Computed values

DFT-r2SCAN run on BaGa2GeS6 (space group P1) finished: quadrupole coupling size (Ge) = 7.40 MHz, highest NQR line (Ge) = 1.21 MHz